Simulation summary

## La2Ir2Ge2C (C2/m)
r²SCAN results
interband ε2 averaged over 800–2500 nm: 20

## HfAg (P4/nmm)
r²SCAN results
interband ε2 averaged over 800–2500 nm: 12

## FeCoNiPt (Pmmm)
r²SCAN results
interband ε2 averaged over 800–2500 nm: 26

## La6GeAs3P2 (C2/m)
r2SCAN+rVV10 results
interband ε2 averaged over 800–2500 nm: 12